Computed values

Compound; Method; Remark; Maximum zone-center phonon frequency (no LO-TO splitting) [cm^-1]
D019 MoRh3; SevenNet-0 (machine-learned potential); without LO-TO splitting; 201